| Crystal | Space group | Case | Functional | Seebeck coefficient with 10¹⁹ electrons per cm³ at 900 K from the bands alone [μV/K] | Conductivity mass with 10¹⁹ electrons per cm³ at 900 K [mₑ] | Complexity factor with 10¹⁹ electrons per cm³ at 900 K | Peak power factor with electrons at 900 K for 10 fs [μW/(cm K²)] | Peak power factor with electrons at 900 K for 10 fs along the best axis [μW/(cm K²)] | Ratio of the best axis's peak power factor with electrons at 900 K to the worst axis's at that doping |
|---|---|---|---|---|---|---|---|---|---|
| AgGaTe$_{2}$ | I-42d | temperature: 900, bands: hse06, doping: 19 | Boltzmann transport at a constant relaxation time (r²SCAN's bands fitted to HSE06's, with spin-orbit coupling) | -179 | 0.16 | 0.7 | 15.2 | 18.4 | 2.0 |